- Zr2TiN (P6_3/mmc, hexagonal): MACE-MPA-0 (machine-learned potential) volume 17 Å³ per atom
- RhCo6Ni5 (P3m1, trigonal), -0.8% uniaxial strain along [0001]: PBE mean transverse strain 0.196 %